DFT results

Formula; Symmetry; Method; Result
C₁₄H₂₂O₈P₂S₂; P1̄; r²SCAN+rVV10; "electron density-of-states effective mass 12 mₑ; 300 K effective density of conduction-band states N_C 1e+21 cm⁻³; spacing of the two lowest CBs 0.99 eV; hole eff. mass 4.0 mₑ; valence band DOS mass 5.6 mₑ; VB effective density of states at 300 K 3.4e+20 cm⁻³"
szmikite (MnSO₄·H₂O); -; r²SCAN+U; "electron density-of-states effective mass 0.52 mₑ; 300 K effective density of conduction-band states N_C 9.3e+18 cm⁻³; energy separation to the next conduction band of the same spin 0.41 eV; hole eff. mass 3.9 mₑ; valence band DOS mass 3.9 mₑ; VB effective density of states at 300 K 1.9e+20 cm⁻³"
AcSnRuO6; P-31c; r2SCAN; "electron density-of-states effective mass 5.8 mₑ; 300 K effective density of conduction-band states N_C 3.5e+20 cm⁻³; energy separation to the next conduction band of the same spin 0.00 eV; hole eff. mass 3.4 mₑ; valence band DOS mass 4.0 mₑ; VB effective density of states at 300 K 2e+20 cm⁻³"
Sn1 Te6 Ti1; C2/m; r²SCAN+rVV10; "electron density-of-states effective mass 0.65 mₑ; 300 K effective density of conduction-band states N_C 1.3e+19 cm⁻³; spacing of the two lowest CBs 0.15 eV; hole eff. mass 0.43 mₑ; valence band DOS mass 1.3 mₑ; VB effective density of states at 300 K 3.9e+19 cm⁻³"